Calculated properties

* LiNbIrTl (F-43m), on the lattice of LiNbIrAl: r2SCAN meta-GGA calculated E_g^dir 1.346 eV
* Bi2S3O10 (C2/c), on the lattice of Bi2Se3O10: r2SCAN meta-GGA calculated E_g^dir 3.987 eV
* HP3-SiS2, applied [110]–[001] shear of +3.6%: HSE06 hybrid DFT calculated E_g^dir 4.383 eV, energy relative to the unstrained structure 2.970 meV/atom, shear stress σ_s 1.171 GPa
* tetragonal Ga1 Na1 Te2 (P-4m2, no. 115): vdW-DF-C09 calculated E_g^dir 0.389 eV
* rhombohedral Ba3 Se4 Zn1 (R-3c, no. 167): r2SCAN meta-GGA calculated E_g^dir 2.245 eV
* tetragonal C1 O2 (P4_2/mnm, no. 136), at a pressure of 1.5 GPa: HSE06+D3(BJ) calculated E_g^dir 9.128 eV, hole effective mass m_h* harmonically averaged over directions 2.444 m₀
* monoclinic Cl9 Cs4 I3 Pb4 (Pm, no. 6): DFT-LDA calculated E_g^dir 2.519 eV
* orthorhombic B4 Mg1 (Pnma, no. 62): MS-PBEl calculated E_g^dir 0.858 eV
* tetragonal Be1 Ga2 N4 Si1 (I-42m, no. 121): HSE06 hybrid DFT calculated E_g^dir 4.941 eV, polycrystalline shear modulus in the Voigt-Reuss-Hill approximation 140.4 GPa, Young's modulus (Voigt–Reuss–Hill average) 346.1 GPa, stiffness matrix element C11 329.2 GPa, stiffness matrix element C12 148.8 GPa, stiffness matrix element C13 159.6 GPa
* tetragonal Al1 As1 Hf2 Ni2 (I-42d, no. 122), uniaxial strain ∥ [001]: +2%, transverse dimensions constant: HSE06 hybrid DFT calculated E_g^dir 0.702 eV, energy relative to the unstrained structure 4.961 meV/atom, uniaxial tensile stress (negative in compression) 4.647 GPa
* cubic Ba2 O6 Pb1 Ti1 (Fm-3m, no. 225), ε_biax = +2% in the (001) plane: GLLB-SC calculated E_g^dir 3.064 eV
* triclinic C5H5BrNO4Re (P-1, no. 2), at a pressure of 2 GPa: HSE06+D3(BJ) calculated E_g^dir 4.165 eV
* monoclinic H2 N1 Tl1 (P2_1/m, no. 11): vdW-DF2 calculated E_g^dir 1.097 eV
* C6H10Cl4N4Sn (P-1): HSE06+D3(BJ) calculated E_g^dir 2.509 eV, hole effective mass m_h* harmonically averaged over directions 1.454 m₀
* tetragonal Al1 K1 Se2 (I4/mcm, no. 140), under biaxial strain of +2.4% in the (001) plane, other dimensions fixed: HSE06 hybrid DFT calculated E_g^dir 3.870 eV, median photon energy of the optical transitions 7.209 eV, energy relative to the unstrained structure 4.643 meV/atom, direction-averaged in-plane stress σ_ip (positive for tension) 1.127 GPa
* rhombohedral Pb1 S4 Te2 Zn5 (R3, no. 146): r2SCAN0 calculated E_g^dir 3.949 eV, median photon energy of the optical transitions 6.939 eV